When Cu2NdO4 (C2/c) is calculated with r²SCANh, the formation energy is -1.9 eV/atom.
We ran r²SCAN on Ta2MoN5 (C2/m) and found that its formation energy is -0.9 eV/atom.
When SnScLaO5 (Pbam) is calculated with r²SCAN+rVV10, the formation energy is -3.2 eV/atom.
We ran r²SCAN+rVV10 on Sn2Cr2S5 (P1) and found that its formation energy is -0.8 eV/atom.
When RbTlFeCrVO9P (C2/m) is calculated with r²SCAN+U, the formation energy is -2.2 eV/atom.
We ran r²SCAN on Al3ZnCo4 (Im-3m) and found that its formation energy is -0.4 eV/atom.
When SnAl2As2 (P3) is calculated with r²SCAN+rVV10, the formation energy is -0.4 eV/atom.
We ran r²SCAN+rVV10 on Al4PdNiFe2 (R-3m) and found that its formation energy is -0.5 eV/atom.
When RhCoSbAs3 (P-1) (non-spin-polarized) is calculated with r²SCAN+rVV10, the formation energy is -0.4 eV/atom.
We ran r²SCAN on HfSc2Si3O11 (Pn-3) and found that its formation energy is -3.2 eV/atom.
We ran r²SCAN+rVV10 on Nb4S5 (Cmc2_1) and found that its formation energy is -1.2 eV/atom.
When LuOCl (P4/nmm) is calculated with rev-vdW-DF2, the formation energy is -3.2 eV/atom. In the lab, LuOCl (phase not stated) shows a formation enthalpy of -227 kcal/mol (298 K).